{"compound": "hafnon (HfSiO4)", "system": "Pb_Hf", "method": "r2SCAN", "Bader charge of the Pb atom (defect charge 0) [e]": 2.37, "Bader charge of the Pb atom (defect charge -1) [e]": 1.92, "Bader charge of the Pb atom (defect charge -2) [e]": 1.51}
{"compound": "wurtzite GaN", "system": "Li_Ga–Zn_Ga, in its lowest form at each charge", "method": "HSE06", "remark": "the pair may not be bound; not checked against measurements", "change in formation energy at a hydrostatic volume change of -1.5% (charge -2, Fermi level at the valence band top) [meV]": 78, "change in formation energy at a hydrostatic volume change of +1.5% (charge -2, Fermi level at the valence band top) [meV]": -89, "change in formation energy at -2% biaxial strain in the (001) plane (charge -2, Fermi level at the valence band top) [meV]": 4, "change in formation energy at +2% biaxial strain in the (001) plane (charge -2, Fermi level at the valence band top) [meV]": -409, "change in formation energy at -1% strain under uniaxial stress along [100] in the most favourable orientation (charge -2, Fermi level at the valence band top) [meV]": -74, "change in formation energy at +1% strain under uniaxial stress along [100] in the most favourable orientation (charge -2, Fermi level at the valence band top) [meV]": -100}
{"compound": "amorphous In-Zn oxide (In:Zn = 2:1)", "system": "O atom (bonded to 3 In; 3.44 Å from the defect) at interstitial H (charge -1; as H on metal; nearest metals Zn at 1.6 Å, Zn at 1.8 Å, Zn at 2.9 Å, In at 2.9 Å and In at 3.1 Å)", "method": "r2SCAN", "remark": "such values missed their lab check; a learned potential made the glass; usually not the lowest form at this charge", "quadrupole coupling C_Q of ¹⁷O [MHz]": 4.40, "field-gradient asymmetry η": 0.41}
{"compound": "Ca/Hf co-substituted AlN in the layered hexagonal phase, kept flat, with cation-site fractions of 8.33% and 8.33%, respectively", "system": "clamped to the wurtzite phase's (0001) plane at +3% biaxial strain, one quasi-random Al40Ca4Hf4N48 cell", "method": "r2SCAN+rVV10", "remark": "not checked against measurements", "energy relative to the wurtzite film [meV per formula unit]": 179.2}
{"compound": "amorphous multicomponent oxide with In, Ga and Zn cations in a mole ratio of 10:1:1", "system": "In atom (bonded to 5 O; to 6 O without the defect; 2.77 Å from the defect) at an O vacancy (charge +2; the missing O was bonded to 3 In and 1 Ga; nearest metals Ga at 2.2 Å, In at 2.3 Å, In at 2.8 Å and Ga at 3.9 Å)", "method": "r2SCAN", "remark": "not checked against measurements; a learned potential made the glass; includes a lasting rearrangement of the glass; without the cell's charged background, about 0.2 eV higher per unit of positive charge; with the core hole its sign may differ", "initial-state In 1s binding-energy shift (relative to its element's mean in the defect-free film) [eV]": 0.02, "initial-state In 1s binding-energy shift (relative to the same atom without the defect) [eV]": -0.19}
{"compound": "fluorinated anatase TiO2(101), with 10.3 F per nm²", "system": "reaction Ti* + 4 F* + 3 H2(g) → Ti vacancy + TiH3F(g) + 3 HF(g) at a top Ti atom (originally bonded to 4 O and 2 F), 1.16 nm² cell", "method": "rev-vdW-DF2//r2SCAN+rVV10", "remark": "r2SCAN+rVV10 missed its lab check on which materials etch", "overall reaction energy per atom removed [eV]": 9.50}
{"compound": "4H-SiC", "space_group": "P63mc", "system": "Mg on Si's site next to Ti on Si's site, on the quasi-cubic site of Si and the quasi-cubic site of Si, net spin 1 μB at charge -1 and 0 μB at charge -2", "method": "HISS", "remark": "such values missed their lab check", "vertical emission energy if radiative (electron capture at charge -1) [eV]": 1.80, "vertical photoionization energy (electron release from charge -2) [eV]": 2.76, "vertical emission energy if radiative (hole capture at charge -2) [eV]": 0.92, "vertical photoionization energy (hole release from charge -1) [eV]": 1.88}
{"compound": "initially bare Ta(110), after adsorbing 6.5 Cl per nm²", "system": "reaction Cl(g) → Cl(surface), 0.92 nm² cell", "method": "rev-vdW-DF2//r2SCAN+rVV10", "remark": "r2SCAN+rVV10 missed its lab check", "mean reaction energy (from zero up to this coverage) [eV]": -4.69}